Computed values

Q: What does Boltzmann equation in r2SCAN+rVV10 give for Be$_{2}$PoTe in I$\bar{4}$2d, #122 (temperature: 300)?
A: The average lattice thermal conductivity at 300 K (r2SCAN+rVV10) is 29.6 W/m·K, the minimum principal component of κ$_{ph}$(300 K) from the BTE at the r²SCAN level is 29.26 W/m·K, the max-to-min anisotropy ratio of the phonon thermal conductivity at 300 K from r²SCAN BTE calculations is 1.02, the mean relative phonon linewidth at 300 K (BTE, r2SCAN) is 0.35 % and the coherence fraction κ$_{C}$/(κ$_{P}$ + κ$_{C}$) at 300 K from r2SCAN BTE calculations is 0.40 %.

Task: estimate the DFT (PBEsol) result for the (001) surface of N$_{4}$Sc$_{6}$Si in I4/mmm, #139.
Answer: E$_{surf}$ 1.42 J/m^2

Task: estimate the r2SCAN+U result for ilmenite-type LiTaO3 in R-3.
Answer: K$_{0}$ 93 GPa
Experimentally, LiTaO3 (R3c) has a bulk modulus of 125.9 GPa (single crystal, 298 K, constant E, Reuss value from measured single-crystal elastic constants).

Q: What does r2SCAN+rVV10 give for the (100) surface of Al$_{4}$Bi$_{2}$InSb$_{3}$ in I$\bar{4}$m2, #119?
A: The E$_{surf}$ is 0.63 J/m^2.

Q: What does r2SCAN meta-GGA give for AcO$_{3}$Sb in R3c, #161?
A: The formation energy per atom is -2.52 eV atom⁻¹.

Task: estimate the r2SCAN+U result for brannerite-type cadmium metavanadate in C2/m, #12.
Answer: K$_{0}$ 87 GPa

Task: estimate the r2SCAN+U result for tungsten sesquioxide (W$_{2}$O$_{3}$) in R$\bar{3}$c, #167.
Answer: D$_{calc}$ 11.84 g/cm³

Q: What does r2SCAN, from the optical spectrum give for Zr3C2Br2 in P-3m1?
A: The free-carrier plasma frequency ω$_{p}$ is 2.54 eV.

Q: What does r2SCAN meta-GGA give for Mo$_{2}$Re in P$\bar{3}$m1, #164?
A: The formation energy per atom is 0.03 eV atom⁻¹.

Q: What does r2SCAN meta-GGA give for the (131) surface of LiMn3Ge2Te6 in C2/m?
A: The electron work function is 4.73 eV.

Q: What does r2SCAN meta-GGA give for Ga$_{2}$Ni$_{2}$Ti in P$\bar{3}$m1, #164?
A: The current spin polarisation (positive for majority spin) is 0.00 %, the minimum plasma frequency over all directions is 1.73 eV, the largest principal value of the plasma frequency tensor is 3.16 eV, the ρλ product is 38.2 10⁻¹⁶ Ω m², the resistivity times electron mean free path along the axis where the product is smallest is 21.8 10⁻¹⁶ Ω m² and the ρ × λ (worst-case axis) is 61.4 10⁻¹⁶ Ω m².

Q: What does r2SCAN meta-GGA give for B$_{2}$C$_{2}$Zr$_{3}$ in R$\bar{3}$m, #166?
A: The resistivity ρ at 300 K is 13.3 μΩ·cm.